First-principles data

formula  space group  method  remark  ΔE<sub>mix</sub> vs. P-1 RbSeO<sub>4</sub>F and P-1 KSeO<sub>4</sub>F [meV atom⁻¹]
KRbSe2O8F2  P1  DFT-LDA  doubtful: it includes the strain energy of another functional's geometry  2.197